Relaxed structures from a DFT study of these cases:
- Zn on In's site with added H near the interface of amorphous HfO2 on amorphous In2O3
- Zn on In's site near the interface of amorphous HfO2 on amorphous In2O3

They can include metastable forms and reference structures, such as a clean host or a free molecule. Learned potentials proposed many of the starting structures, and made any amorphous part.

A periodic cell (HHf40In51O158Zn, charge +2), relaxed in r2SCAN:
251
Lattice="11 0 0 0 11 0 0 0 26.2338" pbc="T T T"
O 10.882 9.465 0.06
O 9.532 7.089 0.25
Hf 7.72 8.118 0.246
O 5.896 9.42 0.22
Hf 5.536 5.462 0.319
O 0.038 4.546 0.439
O 1.096 0.815 0.598
In 1.824 5.694 0.627
O 3.889 6.464 0.597
In 9.887 0.238 0.664
O 7.778 0.823 0.787
O 2.765 3.664 1.038
O 2.833 9.642 1.158
In 5.777 0.271 1.425
In 0.809 2.895 1.443
In 4.411 8.298 1.528
O 3.835 1.251 1.653
O 6.496 7.155 1.702
O 8.635 9.197 1.778
O 9.932 1.978 1.948
In 10.695 8.309 1.966
In 7.937 2.804 2.057
O 5.66 4.474 2.051
O 1.456 7.219 2.117
In 2.145 0.138 2.475
O 8.397 4.743 2.749
O 6.165 1.875 2.756
In 4.267 3.013 2.79
O 1.061 4.726 2.968
O 5.534 9.878 3.078
O 0.207 10.181 3.076
O 1.39 1.942 3.321
In 6.663 5.768 3.358
In 7.423 9.005 3.438
O 4.211 7.416 3.451
In 10.169 5.265 3.629
In 2.351 6.432 3.818
O 10.072 7.405 3.84
In 10.311 1.482 3.971
O 8.29 2.101 4.215
O 3.604 4.458 4.269
O 2.659 10.615 4.543
O 7.198 7.342 4.63
In 6.392 0.952 4.72
In 1.7 3.562 4.689
O 4.405 1.966 4.77
In 4.163 9.046 4.79
O 7.889 10.411 4.891
O 10.56 3.431 4.954
In 0.799 9.645 5.047
O 6.476 4.776 5.294
O 2.218 8.08 5.314
O 9.183 5.418 5.632
O 1.427 5.579 5.628
O 10.671 0.505 5.735
In 8.319 3.47 5.792
In 9.209 7.456 5.804
In 4.863 3.626 6
O 5.11 10.565 6.045
In 3.286 0.815 6.25
O 6.721 2.229 6.462
O 1.908 2.596 6.535
In 6.286 6.489 6.528
O 4.659 7.838 6.548
O 10.431 8.987 6.525
In 8.931 10.529 6.683
In 10.839 4.867 6.897
In 2.705 6.756 7.012
O 7.636 8.112 7.119
O 4.422 5.259 7.412
In 0.336 1.633 7.532
O 4.23 2.277 7.628
O 9.641 3.2 7.601
O 1.889 10.961 7.676
In 5.672 9.313 7.801
O 10.053 6.532 8.021
O 1.572 5.042 8.202
O 7.411 10.706 8.162
In 6.027 1.322 8.297
O 7.38 5.463 8.345
O 10.123 0.188 8.377
O 1.705 7.762 8.54
In 2.899 3.555 8.589
In 0.497 9.446 8.559
O 4.641 10.793 8.879
In 8.295 7.362 8.992
O 5.884 7.723 9.189
O 1.462 2.185 9.411
O 6.533 2.994 9.364
In 8.527 3.791 9.443
In 5.584 5.509 9.392
In 0.541 6.238 9.543
In 2.837 0.431 9.701
O 9.668 8.95 9.677
In 8.768 0.004 9.976
O 4.122 4.24 10.162
O 10.271 4.661 10.251
O 1.422 10.114 10.463
O 9.398 1.992 10.644
O 6.79 0.457 10.683
Zn 5.286 7.971 11.021
In 0.325 2.961 11.055
O 8.002 7.316 11.055
In 5.483 2.79 11.195
O 3.393 7.392 11.18
O 3.733 1.556 11.276
O 7.484 4.13 11.448
O 0.453 7.139 11.391
O 5.627 6.056 11.504
O 1.702 4.57 11.686
In 9.684 8.279 11.769
In 1.925 8.637 11.814
O 6.79 1.142 12.013
In 3.61 5.453 11.958
O 8.949 10.29 12.034
In 8.436 2.641 12.488
In 7.518 5.937 12.525
O 5.67 9.221 12.505
H 4.846 9.729 12.618
O 0.873 1.546 12.752
In 0.131 5.54 12.83
O 4.553 3.64 12.99
O 10.246 3.678 12.971
In 2.897 2.292 13.08
O 0.213 9.027 13.241
In 7.257 10.318 13.297
In 10.485 10.945 13.334
O 9.435 6.821 13.364
O 3.164 9.188 13.447
O 9.242 1.469 14.044
O 7.051 3.02 14.134
O 3.845 6.039 14.095
O 1.659 3.759 14.272
O 6.789 5.63 14.432
O 3.679 0.998 14.573
Hf 0.093 2.607 14.647
O 0.741 6.32 14.712
O 8.778 9.307 14.65
Hf 5.444 4.112 14.814
Hf 4.208 7.996 14.761
In 2.23 10.454 14.822
O 6.886 0.261 15.12
Hf 10.412 7.93 15.115
O 6.087 8.108 15.098
O 0.493 0.524 15.187
Hf 2.389 5.368 15.505
Hf 7.954 2.115 15.713
O 9.594 3.549 15.683
O 1.204 8.802 15.682
O 3.616 3.767 15.912
O 3.825 9.687 16.118
Hf 4.905 0.605 16.231
O 9.144 6.435 16.17
Hf 7.092 6.75 16.229
O 5.901 2.527 16.326
O 3.292 7.098 16.34
Hf 8.142 9.995 16.513
O 9.191 0.742 16.643
O 0.875 2.473 16.638
O 5.703 5.283 16.617
O 9.909 8.973 16.929
Hf 9.335 4.721 17.32
O 1.78 4.999 17.38
O 7.256 8.381 17.413
Hf 2.271 8.521 17.399
Hf 0.115 0.816 17.471
O 6.311 10.832 17.48
O 3.576 1.085 17.611
O 8.017 3.18 17.552
Hf 2.581 3.079 17.69
Hf 6.234 3.982 18.027
O 1.333 10.295 18.005
O 0.757 7.393 18.11
O 7.609 5.62 18.201
O 4.408 3.38 18.567
O 10.605 4.449 18.78
O 8.545 10.146 18.803
O 1.489 1.642 18.978
Hf 10.176 8.593 18.971
O 10.052 1.541 19.058
Hf 6.551 9.645 19.083
O 3.189 9.012 19.194
Hf 2.916 0.11 19.449
Hf 1.245 5.777 19.375
O 5.828 7.843 19.468
O 2.134 3.854 19.648
O 3.177 6.227 19.609
O 8.994 7.275 19.8
O 4.966 10.701 19.902
O 6.13 4.457 20.08
Hf 0.219 2.919 20.166
Hf 7.136 6.393 20.224
Hf 8.937 0.523 20.445
O 10.543 9.966 20.376
Hf 4.106 3.635 20.549
O 7.213 1.76 20.594
O 0.441 7.477 20.584
Hf 4.038 7.634 20.563
O 3.664 1.666 20.79
O 7.207 10.2 21.026
O 0.302 4.915 21.178
O 8.457 5.112 21.247
O 1.969 10.704 21.253
O 9.581 2.452 21.35
Hf 5.641 0.736 21.549
O 5.479 6.601 21.554
Hf 7.475 3.453 21.827
Hf 0.874 9.085 21.823
Hf 9.886 6.52 21.868
O 1.096 2.458 22.006
O 3.199 4.678 21.996
O 7.824 7.537 21.991
O 5.384 2.82 22.137
O 2.765 8.016 22.074
O 9.285 0.114 22.401
O 10.012 8.507 22.67
O 4.263 10.907 22.75
Hf 2.489 1.051 22.868
Hf 8.035 9.528 22.9
Hf 1.314 4.429 23.043
O 6.489 4.739 23.195
O 0.64 6.452 23.198
Hf 10.233 1.765 23.305
Hf 6.531 6.75 23.417
O 6.779 0.265 23.513
O 8.197 2.694 23.497
Hf 4.457 4.361 23.623
O 6.16 8.782 23.613
O 0.815 0.562 23.811
O 3.015 2.79 23.85
O 9.197 6.248 23.893
O 1.169 9.01 23.875
O 10.737 3.649 24.013
O 4.604 6.383 24.043
Hf 2.648 7.275 24.054
O 2.506 5.203 24.512
Hf 5.053 10.264 24.553
Hf 10.475 7.85 24.718
O 8.578 8.977 24.82
O 3.154 0.397 24.909
O 3.546 8.882 24.928
O 9.392 1.089 25.046
Hf 7.468 1.733 25.128
In 9.42 4.767 25.408
O 5 3.843 25.508
O 6.908 6.508 25.466
O 5.525 1.079 25.627
O 1.293 7.336 25.625
Hf 1.823 10.038 25.625
In 3.585 2.209 25.928
O 7.887 3.519 26.174

A periodic cell (HHf40In51O158Zn, charge +2), relaxed in r2SCAN:
251
Lattice="11 0 0 0 11 0 0 0 26.2338" pbc="T T T"
O 10.891 9.473 0.051
Hf 7.731 8.13 0.244
Hf 5.534 5.454 0.295
O 9.532 7.112 0.259
O 5.865 9.439 0.257
O 0.018 4.542 0.447
O 1.095 0.824 0.59
In 1.81 5.684 0.62
O 3.879 6.45 0.569
In 9.873 0.23 0.653
O 7.77 0.833 0.776
O 2.754 3.668 1.031
O 2.808 9.661 1.145
In 5.767 0.301 1.429
In 0.803 2.889 1.444
In 4.357 8.291 1.449
O 3.823 1.263 1.651
O 6.517 7.209 1.727
O 8.653 9.244 1.76
O 9.937 1.961 1.942
In 10.709 8.319 1.948
In 7.952 2.795 2.048
O 5.633 4.521 2.048
O 1.466 7.219 2.112
In 2.141 0.143 2.477
O 6.157 1.933 2.733
In 4.259 3.031 2.787
O 8.403 4.722 2.775
O 1.073 4.728 2.973
O 0.213 10.178 3.099
O 5.606 10.048 3.201
O 1.386 1.943 3.328
In 6.683 5.776 3.34
O 4.193 7.496 3.403
In 7.422 9.014 3.403
In 10.181 5.26 3.638
In 2.364 6.437 3.815
O 10.046 7.398 3.793
In 10.314 1.441 3.965
O 8.289 2.035 4.194
O 3.597 4.474 4.279
O 2.661 10.606 4.544
O 7.18 7.357 4.62
In 6.382 0.895 4.675
In 1.685 3.562 4.704
O 4.393 1.96 4.753
In 4.18 9.064 4.796
O 10.526 3.422 4.92
O 7.916 10.345 4.934
In 0.81 9.64 5.076
O 6.503 4.765 5.274
O 2.228 8.066 5.337
O 1.407 5.573 5.632
O 10.674 0.482 5.747
In 8.344 3.447 5.747
O 9.198 5.447 5.671
In 9.154 7.499 5.718
In 4.89 3.609 5.979
O 5.102 10.576 6.084
In 3.27 0.812 6.246
O 6.726 2.211 6.42
O 1.884 2.565 6.538
In 6.287 6.462 6.523
O 4.674 7.833 6.53
O 10.441 8.936 6.549
In 8.944 10.511 6.717
In 10.829 4.893 6.939
In 2.717 6.725 7.009
O 7.639 8.048 7.152
O 4.464 5.268 7.39
In 0.32 1.599 7.552
O 4.231 2.278 7.602
O 9.641 3.19 7.583
O 1.876 10.913 7.676
In 5.66 9.294 7.815
O 10.168 6.52 8.145
In 6.018 1.289 8.234
O 1.611 5.016 8.193
O 7.404 10.671 8.186
O 10.114 0.154 8.41
O 7.375 5.443 8.382
In 2.893 3.501 8.596
In 0.5 9.363 8.59
O 1.843 7.703 8.665
O 4.635 10.792 8.883
In 8.382 7.301 8.985
O 5.772 7.749 9.234
O 1.444 2.155 9.421
O 6.563 2.887 9.376
In 8.5 3.748 9.431
In 5.565 5.564 9.396
In 2.832 0.4 9.706
In 0.623 6.088 9.671
O 9.657 8.939 9.704
H 2.974 7.562 10.029
In 8.723 10.981 10.012
O 4.132 4.232 10.135
O 10.235 4.577 10.252
O 1.427 10.076 10.449
O 9.345 1.96 10.66
O 6.719 0.365 10.778
O 7.922 7.304 11.023
O 3.309 7.483 10.962
In 0.295 2.898 11.081
Zn 5.489 8.06 11.112
O 3.703 1.588 11.249
In 5.48 2.767 11.182
O 0.412 7.175 11.417
O 7.414 4.141 11.461
O 1.632 4.73 11.506
O 5.532 6.087 11.489
In 9.605 8.265 11.787
In 3.585 5.411 11.932
In 1.829 8.691 11.91
O 6.745 1.119 12.081
O 8.856 10.255 12.069
In 8.404 2.654 12.488
In 7.426 5.961 12.548
O 0.87 1.534 12.771
In 0.089 5.549 12.847
O 10.242 3.677 12.945
O 5.712 8.754 12.872
O 4.554 3.641 12.997
In 2.912 2.255 13.09
O 0.15 9.007 13.274
In 7.083 10.216 13.274
O 9.36 6.791 13.353
O 3.086 9.121 13.468
In 10.286 10.852 13.526
O 3.745 6.174 13.932
O 9.241 1.537 14.055
O 7.124 3.18 14.185
O 1.672 3.819 14.174
O 6.546 5.858 14.428
O 3.656 0.999 14.582
Hf 0.131 2.615 14.608
Hf 4.466 8.077 14.57
O 8.831 9.363 14.635
O 0.685 6.308 14.731
Hf 5.451 4.136 14.836
In 2.216 10.434 14.816
O 6.877 0.296 15.083
Hf 10.401 7.93 15.146
O 0.48 0.517 15.194
O 6.246 8.372 15.444
Hf 2.417 5.464 15.452
Hf 7.969 2.102 15.716
O 9.642 3.54 15.69
O 1.178 8.791 15.69
O 3.622 3.832 15.855
O 3.861 9.7 16.026
Hf 4.912 0.583 16.206
O 9.103 6.421 16.164
O 3.396 7.145 16.217
O 5.913 2.519 16.324
Hf 7.087 6.78 16.347
Hf 8.071 9.942 16.493
O 9.167 0.684 16.621
O 0.924 2.467 16.59
O 5.745 5.246 16.658
O 9.901 8.977 16.924
Hf 9.352 4.704 17.307
O 1.819 5.043 17.341
Hf 2.339 8.5 17.327
Hf 0.131 0.81 17.438
O 6.286 10.733 17.456
O 3.614 1.103 17.6
O 8.053 3.154 17.555
O 7.446 8.312 17.627
Hf 2.593 3.112 17.651
O 1.41 10.324 17.921
Hf 6.268 3.942 18.054
O 0.784 7.422 18.092
O 7.634 5.589 18.244
O 4.414 3.395 18.547
O 10.637 4.451 18.75
O 8.549 10.194 18.82
O 1.502 1.654 18.944
O 10.068 1.55 19.035
Hf 10.156 8.583 18.952
Hf 6.577 9.635 19.113
O 3.2 9.004 19.159
Hf 1.257 5.797 19.349
Hf 2.925 0.11 19.404
O 5.82 7.839 19.482
O 2.14 3.865 19.617
O 3.192 6.22 19.603
O 9.036 7.243 19.852
O 4.969 10.705 19.894
Hf 0.234 2.922 20.142
O 6.129 4.452 20.095
Hf 7.141 6.392 20.233
O 10.567 9.962 20.338
Hf 8.951 0.54 20.428
Hf 4.1 3.643 20.529
O 7.217 1.769 20.58
O 0.469 7.479 20.573
Hf 4.034 7.64 20.555
O 3.672 1.673 20.774
O 7.202 10.213 21.045
O 0.306 4.919 21.157
O 1.983 10.706 21.229
O 9.594 2.458 21.336
O 8.452 5.114 21.267
Hf 5.636 0.746 21.531
O 5.476 6.6 21.561
Hf 7.471 3.457 21.83
Hf 0.883 9.09 21.802
Hf 9.898 6.524 21.85
O 1.105 2.459 21.987
O 3.199 4.681 21.982
O 7.816 7.551 21.995
O 5.383 2.825 22.135
O 2.775 8.026 22.076
O 9.303 0.112 22.385
O 10.018 8.51 22.656
O 4.275 10.909 22.743
Hf 2.497 1.055 22.842
Hf 8.043 9.536 22.899
Hf 1.318 4.434 23.022
O 6.492 4.74 23.211
O 0.648 6.454 23.183
Hf 10.241 1.764 23.29
Hf 6.527 6.756 23.415
O 6.79 0.273 23.524
O 8.211 2.7 23.493
Hf 4.455 4.363 23.608
O 6.169 8.788 23.64
O 0.828 0.563 23.8
O 3.017 2.792 23.835
O 9.204 6.256 23.897
O 1.17 9.009 23.868
O 10.748 3.647 24.003
O 4.603 6.384 24.046
Hf 2.646 7.278 24.052
O 2.505 5.202 24.497
Hf 5.054 10.277 24.551
Hf 10.476 7.85 24.708
O 8.59 8.994 24.821
O 3.16 0.408 24.892
O 3.544 8.886 24.94
O 9.396 1.091 25.036
Hf 7.467 1.733 25.116
In 9.422 4.75 25.383
O 4.991 3.842 25.5
O 6.905 6.527 25.474
O 5.521 1.09 25.622
O 1.281 7.319 25.617
Hf 1.813 10.066 25.598
In 3.574 2.215 25.919
O 7.88 3.529 26.169

A periodic cell (HHf40In51O158Zn, charge +2), relaxed in r2SCAN:
251
Lattice="11 0 0 0 11 0 0 0 26.2338" pbc="T T T"
O 10.914 9.485 0.04
Hf 5.425 5.472 0.185
O 9.539 7.155 0.276
Hf 7.752 8.182 0.254
O 5.866 9.48 0.255
O 10.985 4.56 0.467
O 1.109 0.84 0.568
O 3.828 6.517 0.596
In 9.844 0.215 0.654
In 1.761 5.72 0.739
O 7.753 0.865 0.772
O 2.748 3.704 1.002
O 2.826 9.708 1.138
In 5.755 0.356 1.418
In 0.804 2.878 1.388
In 4.37 8.341 1.477
O 3.823 1.315 1.637
O 8.693 9.354 1.732
O 6.576 7.426 1.849
O 9.944 1.96 1.915
In 7.972 2.817 2.022
O 5.604 4.63 1.976
In 10.716 8.381 1.954
O 1.484 7.317 2.158
In 2.159 0.174 2.478
O 6.157 2.015 2.709
In 4.275 3.096 2.756
O 8.395 4.742 2.762
O 1.109 4.803 2.938
O 0.227 10.228 3.121
O 5.597 10.146 3.216
O 1.393 1.986 3.291
In 6.683 5.824 3.298
In 7.382 9.034 3.344
O 4.217 7.562 3.44
In 10.191 5.277 3.595
O 9.991 7.402 3.713
In 2.389 6.502 3.844
In 10.332 1.45 3.94
O 8.307 2.043 4.17
O 3.621 4.527 4.258
O 2.673 10.65 4.545
In 6.383 0.925 4.645
O 7.153 7.393 4.625
O 4.394 2.01 4.732
In 1.711 3.596 4.666
In 4.202 9.125 4.844
O 10.543 3.46 4.859
O 7.907 10.343 4.907
In 0.83 9.688 5.108
O 6.521 4.797 5.234
O 2.249 8.117 5.36
O 1.452 5.597 5.62
In 9.116 7.539 5.619
O 10.668 0.511 5.743
In 8.365 3.485 5.705
O 9.234 5.483 5.67
In 4.901 3.66 5.959
O 5.117 10.645 6.119
In 3.271 0.869 6.234
O 6.74 2.254 6.381
O 1.867 2.578 6.496
In 6.277 6.488 6.492
O 10.395 8.943 6.507
O 4.692 7.907 6.599
In 8.936 10.537 6.687
In 10.893 4.883 6.909
In 2.736 6.772 7.035
O 7.634 8.029 7.164
O 4.547 5.348 7.386
In 0.323 1.61 7.545
O 9.667 3.204 7.549
O 4.241 2.344 7.577
O 1.873 10.932 7.657
In 5.675 9.306 7.904
O 10.335 6.486 8.125
In 6.013 1.303 8.154
O 1.711 5.014 8.17
O 7.408 10.685 8.173
O 10.113 0.149 8.403
O 7.395 5.464 8.442
O 1.788 7.751 8.598
In 0.497 9.379 8.583
In 2.931 3.49 8.674
In 8.591 7.228 8.836
O 4.632 10.84 8.886
O 1.446 2.149 9.411
O 6.647 2.781 9.395
In 8.525 3.75 9.426
In 5.569 5.692 9.44
O 5.809 7.874 9.462
In 2.813 0.378 9.708
In 0.796 6.088 9.684
O 9.636 8.921 9.692
In 8.695 10.998 9.994
O 4.215 4.257 10.144
O 10.276 4.588 10.218
O 1.411 10.066 10.473
H 7.103 7.682 10.599
O 9.354 1.948 10.664
O 6.702 0.294 10.835
O 7.936 7.238 10.909
In 0.294 2.895 11.073
O 3.689 1.607 11.216
In 5.498 2.753 11.158
O 3.222 7.275 11.158
Zn 4.991 8.06 11.271
O 7.438 4.143 11.447
O 0.351 7.144 11.393
O 1.645 4.669 11.502
O 5.585 6.11 11.559
In 9.629 8.29 11.773
In 1.849 8.607 11.871
In 3.602 5.377 11.994
O 6.742 1.115 12.099
O 8.855 10.24 12.058
In 8.398 2.644 12.486
In 7.421 5.908 12.598
O 0.861 1.519 12.766
In 0.074 5.533 12.809
O 10.235 3.667 12.944
O 5.705 8.733 12.928
O 4.563 3.599 12.991
In 2.911 2.23 13.079
O 9.303 6.779 13.257
O 0.153 8.99 13.266
In 7.069 10.216 13.262
O 3.077 9.053 13.494
In 10.31 10.855 13.492
O 9.234 1.518 14.046
O 3.905 6.023 14.075
O 7.101 3.188 14.174
O 1.671 3.797 14.177
O 6.631 5.83 14.501
O 3.65 0.967 14.569
Hf 0.126 2.6 14.606
Hf 4.463 8.045 14.628
O 8.826 9.341 14.634
O 0.694 6.315 14.674
Hf 5.413 4.171 14.841
In 2.215 10.399 14.802
O 6.868 0.285 15.08
O 0.482 0.498 15.186
Hf 10.408 7.942 15.151
Hf 2.396 5.437 15.468
O 6.227 8.348 15.504
Hf 7.949 2.105 15.697
O 9.638 3.535 15.678
O 1.165 8.782 15.706
O 3.599 3.8 15.882
O 3.848 9.683 16.049
Hf 4.902 0.574 16.203
O 9.135 6.424 16.172
O 3.339 7.135 16.237
O 5.898 2.516 16.319
Hf 7.102 6.761 16.381
Hf 8.067 9.942 16.488
O 9.152 0.686 16.612
O 0.905 2.447 16.596
O 5.708 5.261 16.688
O 9.911 9.005 16.926
Hf 9.359 4.69 17.302
O 1.788 5.021 17.345
Hf 0.115 0.785 17.432
Hf 2.321 8.494 17.355
O 6.276 10.712 17.45
O 8.042 3.154 17.536
O 3.601 1.088 17.598
Hf 2.582 3.085 17.652
O 7.483 8.306 17.652
O 1.405 10.313 17.934
Hf 6.258 3.937 18.048
O 0.762 7.411 18.109
O 7.64 5.579 18.244
O 4.41 3.367 18.546
O 10.626 4.435 18.761
O 8.541 10.2 18.822
O 1.492 1.633 18.949
O 10.061 1.537 19.03
Hf 10.132 8.574 18.95
Hf 6.573 9.621 19.111
O 3.189 8.983 19.192
Hf 2.918 0.092 19.407
Hf 1.249 5.782 19.358
O 5.814 7.822 19.5
O 2.135 3.848 19.615
O 3.186 6.209 19.607
O 9.034 7.223 19.863
O 4.968 10.701 19.882
Hf 0.23 2.905 20.139
O 6.119 4.452 20.092
Hf 7.133 6.382 20.249
O 10.558 9.939 20.341
Hf 8.946 0.531 20.424
Hf 4.094 3.62 20.518
O 7.214 1.756 20.571
O 0.469 7.459 20.595
Hf 4.032 7.611 20.584
O 3.657 1.654 20.785
O 7.196 10.199 21.044
O 0.309 4.908 21.16
O 1.978 10.681 21.233
O 9.589 2.449 21.332
O 8.449 5.103 21.274
Hf 5.635 0.728 21.526
O 5.48 6.594 21.616
Hf 7.477 3.438 21.822
Hf 0.881 9.069 21.813
Hf 9.889 6.517 21.855
O 1.094 2.44 21.987
O 3.201 4.677 21.957
O 7.821 7.547 21.993
O 5.385 2.816 22.124
O 2.769 7.975 22.112
O 9.304 0.102 22.381
O 10.02 8.502 22.666
O 4.276 10.879 22.729
Hf 2.502 1.04 22.829
Hf 8.043 9.53 22.898
Hf 1.314 4.423 23.019
O 6.511 4.718 23.221
O 0.58 6.418 23.227
Hf 10.243 1.745 23.288
O 6.786 0.259 23.507
O 8.22 2.684 23.481
Hf 6.606 6.725 23.462
Hf 4.457 4.355 23.57
O 6.192 8.758 23.671
O 0.833 0.536 23.796
O 3.009 2.789 23.811
O 9.106 6.265 23.908
O 1.179 8.977 23.885
O 10.751 3.63 24.011
Hf 2.662 7.266 24.102
O 4.675 6.338 24.171
O 2.536 5.199 24.445
Hf 5.066 10.269 24.548
Hf 10.479 7.846 24.721
O 8.607 9.02 24.823
O 3.17 0.412 24.867
O 9.391 1.073 25.03
O 3.553 8.886 24.953
Hf 7.463 1.734 25.107
In 9.417 4.738 25.362
O 4.979 3.806 25.462
O 5.517 1.094 25.596
O 6.907 6.546 25.564
O 1.273 7.276 25.633
Hf 1.819 10.089 25.588
In 3.556 2.219 25.897
O 7.892 3.516 26.143

A periodic cell (HHf40In51O158Zn, charge +2), relaxed in r2SCAN:
251
Lattice="11 0 0 0 11 0 0 0 26.2338" pbc="T T T"
O 10.889 9.471 0.049
Hf 7.727 8.127 0.248
O 5.881 9.434 0.231
Hf 5.503 5.478 0.297
O 9.536 7.119 0.267
O 0.027 4.55 0.422
O 1.096 0.826 0.58
In 1.801 5.705 0.647
O 3.86 6.482 0.598
In 9.885 0.235 0.659
O 7.775 0.823 0.778
O 2.758 3.674 1.028
O 2.821 9.657 1.142
In 5.768 0.292 1.417
In 0.8 2.897 1.422
In 4.389 8.314 1.514
O 3.823 1.261 1.638
O 6.484 7.204 1.719
O 8.628 9.225 1.777
O 9.93 1.981 1.928
In 7.939 2.806 2.039
O 5.629 4.517 2.038
In 10.676 8.324 1.962
O 1.441 7.245 2.125
In 2.135 0.146 2.462
O 6.146 1.92 2.727
O 8.385 4.746 2.742
In 4.246 3.037 2.767
O 1.047 4.747 2.945
O 5.552 9.971 3.133
O 0.185 10.204 3.07
O 1.38 1.954 3.305
In 6.661 5.781 3.344
In 7.408 9.009 3.432
O 4.186 7.475 3.451
In 10.156 5.287 3.62
In 2.338 6.456 3.821
O 10.038 7.426 3.843
In 10.304 1.476 3.952
O 8.277 2.074 4.182
O 3.579 4.486 4.258
O 2.628 10.62 4.535
O 7.167 7.351 4.635
In 6.347 0.93 4.672
O 4.364 1.978 4.739
In 1.676 3.577 4.668
In 4.144 9.074 4.815
O 10.533 3.441 4.921
O 7.857 10.399 4.91
In 0.763 9.65 5.046
O 6.447 4.778 5.276
O 2.193 8.094 5.331
O 9.147 5.418 5.615
O 1.385 5.592 5.61
O 10.647 0.511 5.73
In 8.294 3.458 5.745
In 9.159 7.458 5.815
In 4.828 3.638 5.974
O 5.069 10.595 6.076
In 3.236 0.84 6.231
O 6.687 2.226 6.406
O 1.865 2.605 6.514
In 6.237 6.475 6.517
O 10.384 8.993 6.527
O 4.628 7.856 6.579
In 8.9 10.557 6.686
In 10.805 4.853 6.872
In 2.658 6.766 7.017
O 7.566 8.075 7.15
O 4.383 5.29 7.405
In 0.303 1.639 7.532
O 4.197 2.313 7.602
O 9.598 3.196 7.571
O 1.848 10.97 7.663
In 5.628 9.307 7.846
O 10.004 6.519 7.997
In 5.98 1.301 8.207
O 1.547 5.048 8.179
O 7.376 10.69 8.172
O 10.075 0.203 8.386
O 7.296 5.464 8.394
In 0.444 9.458 8.548
In 2.893 3.585 8.602
O 1.657 7.766 8.563
O 4.6 10.82 8.877
In 8.271 7.353 9.004
O 5.819 7.821 9.338
O 1.446 2.204 9.397
O 6.596 2.818 9.401
In 8.482 3.778 9.431
In 5.511 5.664 9.44
In 0.481 6.215 9.518
In 2.802 0.454 9.689
O 9.625 8.951 9.686
In 8.696 -0.001 9.995
O 4.149 4.261 10.153
O 10.251 4.613 10.205
O 1.374 10.141 10.435
O 9.371 1.96 10.66
O 6.711 0.303 10.818
In 0.301 2.941 11.056
O 8.007 7.254 11.058
In 5.48 2.776 11.18
Zn 5.298 8.035 11.231
O 3.701 1.58 11.265
O 3.38 7.414 11.296
O 7.455 4.122 11.444
O 0.391 7.108 11.363
O 5.613 6.072 11.556
O 1.704 4.564 11.67
In 1.829 8.62 11.728
In 9.639 8.269 11.789
In 3.611 5.444 11.993
O 6.745 1.116 12.084
O 8.899 10.267 12.062
In 8.413 2.628 12.48
In 7.516 5.914 12.556
O 0.865 1.542 12.763
In 0.144 5.532 12.838
O 10.24 3.68 12.949
O 4.571 3.642 12.995
O 5.576 8.939 12.955
H 3.89 9.753 12.95
In 2.893 2.321 13.075
O 0.209 9.019 13.206
In 7.146 10.235 13.268
O 9.445 6.803 13.386
O 3.097 9.351 13.367
In 10.437 10.928 13.35
O 9.248 1.497 14.04
O 3.955 6.06 14.111
O 7.09 3.134 14.153
O 1.672 3.79 14.27
O 6.769 5.773 14.482
O 3.67 1.033 14.574
Hf 0.109 2.617 14.626
O 8.801 9.285 14.642
O 0.788 6.341 14.685
Hf 4.463 8.063 14.702
Hf 5.458 4.184 14.82
In 2.22 10.531 14.931
O 6.901 0.285 15.092
Hf 10.442 7.938 15.107
O 0.443 0.524 15.186
Hf 2.446 5.431 15.496
O 6.194 8.243 15.485
O 1.257 8.788 15.618
Hf 7.971 2.117 15.692
O 9.626 3.551 15.674
O 3.647 3.804 15.899
O 3.897 9.702 15.984
Hf 4.953 0.618 16.195
O 9.226 6.429 16.217
O 5.93 2.523 16.327
O 3.374 7.149 16.283
Hf 7.179 6.731 16.363
Hf 8.133 9.97 16.481
O 9.167 0.722 16.631
O 0.897 2.451 16.625
O 5.753 5.268 16.664
O 10 9.078 16.902
Hf 9.388 4.683 17.325
Hf 0.118 0.79 17.449
O 1.811 5.021 17.36
Hf 2.293 8.484 17.359
O 6.287 10.691 17.434
O 8.058 3.154 17.548
O 3.641 1.1 17.593
O 7.56 8.313 17.598
Hf 2.602 3.085 17.664
O 1.488 10.354 17.842
Hf 6.273 3.945 18.043
O 0.757 7.412 18.094
O 7.665 5.581 18.234
O 4.427 3.383 18.556
O 10.651 4.43 18.779
O 8.557 10.207 18.812
Hf 10.106 8.567 18.925
O 10.078 1.542 19.046
O 1.513 1.627 18.961
Hf 6.595 9.613 19.092
O 3.19 8.996 19.162
Hf 2.946 0.099 19.401
Hf 1.262 5.779 19.372
O 5.838 7.81 19.433
O 2.157 3.848 19.628
O 3.191 6.225 19.599
O 9.02 7.232 19.864
O 4.987 10.671 19.889
O 6.142 4.444 20.092
Hf 0.254 2.9 20.157
Hf 7.142 6.376 20.251
O 10.588 9.932 20.292
Hf 8.955 0.534 20.43
Hf 4.119 3.619 20.538
Hf 4.048 7.638 20.546
O 7.228 1.751 20.578
O 0.464 7.444 20.576
O 3.694 1.649 20.767
O 7.218 10.188 21.032
O 0.324 4.896 21.171
O 1.989 10.691 21.225
O 9.604 2.441 21.344
O 8.469 5.092 21.263
Hf 5.651 0.72 21.533
O 5.482 6.614 21.56
Hf 7.484 3.439 21.829
Hf 0.888 9.068 21.785
Hf 9.904 6.504 21.857
O 1.12 2.438 21.994
O 3.216 4.667 21.982
O 7.824 7.526 22.004
O 5.398 2.803 22.136
O 2.776 8.004 22.063
O 9.325 0.086 22.373
O 10.024 8.494 22.647
O 4.28 10.892 22.736
Hf 2.505 1.032 22.848
Hf 8.05 9.519 22.893
Hf 1.331 4.415 23.033
O 6.497 4.734 23.192
O 0.648 6.434 23.195
Hf 10.25 1.743 23.295
Hf 6.54 6.746 23.433
O 6.799 0.258 23.505
O 8.219 2.687 23.494
Hf 4.465 4.351 23.614
O 6.172 8.776 23.626
O 0.837 0.547 23.808
O 3.024 2.779 23.834
O 9.201 6.245 23.902
O 1.172 8.996 23.855
O 10.756 3.625 24.002
Hf 2.649 7.267 24.048
O 4.618 6.371 24.067
O 2.519 5.194 24.495
Hf 5.058 10.259 24.549
Hf 10.479 7.843 24.711
O 8.586 8.974 24.814
O 3.166 0.394 24.892
O 3.546 8.879 24.919
O 9.398 1.062 25.028
Hf 7.474 1.715 25.115
In 9.422 4.732 25.372
O 4.994 3.843 25.506
O 6.912 6.511 25.484
O 5.527 1.082 25.61
O 1.291 7.326 25.617
Hf 1.818 10.046 25.596
In 3.577 2.209 25.914
O 7.895 3.502 26.158
